Simulation summary

When an O atom (bonded to 1 In and 3 Ga; 2.88 Å from the defect) at an O vacancy (charge 0; the missing O was bonded to 2 In and 1 Ga; nearest metals In at 1.6 Å, Ga at 1.8 Å, In at 2.7 Å, Ga at 3.0 Å and Ga at 3.3 Å) in a-In-Ga-O (cation ratio In:Ga = 1:2) is calculated with DFT (r2SCAN) (remark: such values missed their lab check; a learned potential made the glass), the electric quadrupole coupling constant C_Q of the O-17 nucleus is 2.31 MHz and the EFG asymmetry parameter η is 0.66. We ran DFT (r2SCAN) on an O atom (bonded to 3 Ga at 1.87 to 1.93 Å) in a-In-Ga-O (cation ratio In:Ga = 1:5) (defect-free, quenched sample 8) (remark: such values missed their lab check; a learned potential made the glass) and found that its electric quadrupole coupling constant C_Q of the O-17 nucleus is 7.28 MHz and its EFG asymmetry parameter η is 0.47. We ran LAK on r²SCAN geometries on an O atom (bonded to 2 Ga and 1 Zn; 2.82 Å from the defect) at an O vacancy with one H 2.2 Å away (charge -1; as H on metal; the missing O was bonded to 2 Ga and 1 Zn; the metals nearest to the vacant site are Ga at 1.4 Å, Ga at 1.6 Å, Zn at 2.4 Å, Ga at 2.7 Å and Zn at 3.1 Å) in amorphous Ga-Zn oxide (Ga:Zn = 5:1) (remark: such values missed their lab check; a learned potential made the glass; metals trap two of the electrons) and found that its electric quadrupole coupling constant C_Q of the O-17 nucleus is 5.11 MHz. We ran LAK on r²SCAN geometries on an O atom (bonded to 4 In; 3.54 Å from the defect) at interstitial H (charge +1; as a hydroxyl; nearest metals In at 2.4 Å, In at 2.4 Å, In at 2.7 Å, Ga at 2.7 Å and Ga at 2.9 Å) in a-In-Ga-O (cation ratio In:Ga = 2:1) (remark: such values missed their lab check; a learned potential made the glass) and found that its electric quadrupole coupling constant C_Q of the O-17 nucleus is 2.16 MHz.